First-principles data

- CuNiVO4 [P-1]: r²SCAN+U enthalpy of formation -1.65 eV/atom
- Zr2Ru9AlC3 [Pmmm]: r2SCAN enthalpy of formation -0.28 eV/atom